DFT results

compound; space group; system; method; remark; result
tetragonal Zr2SiGeO8; I-4m2; -; hybrid DFT (HSE06); -; "elastic constant C44 98.36 GPa; Poisson's ratio (Hill average) 0.306; longitudinal speed of sound in a polycrystal 8.368 km/s; transverse speed of sound in a polycrystal 4.425 km/s; elastic Debye temperature 656.2 K"
tetragonal Na2BeGeSe4; I-4; -; AM05; doubtful; mean electron effective mass 0.27 m_e
CaMg5Se6; C2/m; neutral Mg vacancy (site 2 of 3), 36-atom cell, from the pure elements; hybrid DFT (HSE06); doubtful: it includes the strain energy of another functional's geometry; formation energy 5.36 eV
tetragonal Fe6Co2N (iron cobalt nitride); I4/mmm; (101) surface, d_slab = 4.1 Å; hybrid DFT (HSE06); -; net magnetic moment 2.53 μB/atom